DFT results

BaAg5 (P6/mmm) by TASK (remark: not checked against measurements) => ballistic conductance per unit area across the (0001) plane 0.712 ×10¹⁵ S/m², ballistic conductance per unit area across the (10-10) plane 0.363 ×10¹⁵ S/m², ballistic conductance per unit area across the (11-20) plane 0.382 ×10¹⁵ S/m², ballistic conductance per unit area across the (10-11) plane 0.594 ×10¹⁵ S/m², ballistic conductance per area, mean over all planes 0.504 ×10¹⁵ S/m²
Cu3Au-type HfIr3 by r2SCAN meta-GGA (remark: not checked against measurements) => ballistic conductance per unit area across the (001) plane 0.907 ×10¹⁵ S/m², ballistic conductance per unit area across the (110) plane 0.875 ×10¹⁵ S/m², ballistic conductance per unit area across the (111) plane 0.883 ×10¹⁵ S/m², ballistic conductance per area, mean over all planes 0.889 ×10¹⁵ S/m²